- Ni(acac)2 adsorbed on Al-terminated NiAl(100), acac: acetylacetonate: detailed balance with unit sticking on rev-vdW-DF2 (remark: this method missed its lab check on binding energies) log10 of the desorption rate constant in s⁻¹ (200 °C) -50.5, log10 of the desorption rate constant in s⁻¹ (300 °C) -38.0, log10 of the desorption rate constant in s⁻¹ (400 °C) -29.2
- CHCNH2 adsorbed on Al/Cu-terminated η2-CuAl(001) (axes b < c < a): detailed balance with unit sticking on RPBE//rev-vdW-DF2 (remark: the same calculation in rev-vdW-DF2 missed its lab check on binding energies) log10 of the desorption rate constant in s⁻¹ (200 °C) -1.9, log10 of the desorption rate constant in s⁻¹ (300 °C) 1.6, log10 of the desorption rate constant in s⁻¹ (400 °C) 4.0
- Mo(C6H6)2/Mo(321) adsorption system: detailed balance with unit sticking on rev-vdW-DF2 (remark: this method missed its lab check on binding energies; an adsorbate's ring lies on the surface, and has nearly left its metal) log10 of the desorption rate constant in s⁻¹ (200 °C) -40.6, log10 of the desorption rate constant in s⁻¹ (300 °C) -30.6, log10 of the desorption rate constant in s⁻¹ (400 °C) -23.5
- Al(N(CH3)2)F2 adsorbed on Al-terminated Ni2Al3(10-11): detailed balance with unit sticking on rev-vdW-DF2 (remark: this method missed its lab check on binding energies) log10 of the desorption rate constant in s⁻¹ (200 °C) -11.8, log10 of the desorption rate constant in s⁻¹ (300 °C) -6.6, log10 of the desorption rate constant in s⁻¹ (400 °C) -2.9
- adsorbed AlCl3 on θ-CuAl2(101) with mixed Al/Cu termination: detailed balance with unit sticking on r²SCAN+rVV10//rev-vdW-DF2 (remark: the same calculation in rev-vdW-DF2 missed its lab check on binding energies) log10 of the desorption rate constant in s⁻¹ (200 °C) -2.2, log10 of the desorption rate constant in s⁻¹ (300 °C) 0.9, log10 of the desorption rate constant in s⁻¹ (400 °C) 3.1
- AlHBr2* on Al-terminated D0₂₃ (tI16) ZrAl3(110): detailed balance with unit sticking on r²SCAN+rVV10//rev-vdW-DF2 (remark: the same calculation in rev-vdW-DF2 missed its lab check on binding energies) log10 of the desorption rate constant in s⁻¹ (200 °C) -9.0, log10 of the desorption rate constant in s⁻¹ (300 °C) -4.5, log10 of the desorption rate constant in s⁻¹ (400 °C) -1.3
- chd adsorbed on Al/Ru-terminated RuAl(110), chd: 1,3-cyclohexadiene: detailed balance with unit sticking on r²SCAN+rVV10//rev-vdW-DF2 (remark: the same calculation in rev-vdW-DF2 missed its lab check on binding energies; the slab's lower magnetic state isn't used) log10 of the desorption rate constant in s⁻¹ (200 °C) -6.4, log10 of the desorption rate constant in s⁻¹ (300 °C) -2.2, log10 of the desorption rate constant in s⁻¹ (400 °C) 0.7
- Ir(CH2CHCH2)3/Ir(100) adsorption system: detailed balance with unit sticking on rev-vdW-DF2 (remark: this method missed its lab check on binding energies) log10 of the desorption rate constant in s⁻¹ (200 °C) -1.0, log10 of the desorption rate constant in s⁻¹ (300 °C) 2.3, log10 of the desorption rate constant in s⁻¹ (400 °C) 4.6
- SiI4 adsorbed on Co/Si-terminated CoSi2(110): detailed balance with unit sticking on r²SCAN+rVV10//rev-vdW-DF2 (remark: the same calculation in rev-vdW-DF2 missed its lab check on binding energies) log10 of the desorption rate constant in s⁻¹ (200 °C) 3.4, log10 of the desorption rate constant in s⁻¹ (300 °C) 5.6, log10 of the desorption rate constant in s⁻¹ (400 °C) 7.2
- CH3Br on (110)-oriented tetragonal MoSi2 with a mixed Mo/Si terminating layer: detailed balance with unit sticking on rev-vdW-DF2 (remark: this method missed its lab check on binding energies) log10 of the desorption rate constant in s⁻¹ (200 °C) 6.9, log10 of the desorption rate constant in s⁻¹ (300 °C) 8.3, log10 of the desorption rate constant in s⁻¹ (400 °C) 9.2
- BH2Cl/Rh(100) adsorption system: detailed balance with unit sticking on r²SCAN+rVV10//rev-vdW-DF2 (remark: the same calculation in rev-vdW-DF2 missed its lab check on binding energies; some starts fell apart, so it may be short-lived) log10 of the desorption rate constant in s⁻¹ (200 °C) -10.0, log10 of the desorption rate constant in s⁻¹ (300 °C) -5.4, log10 of the desorption rate constant in s⁻¹ (400 °C) -2.2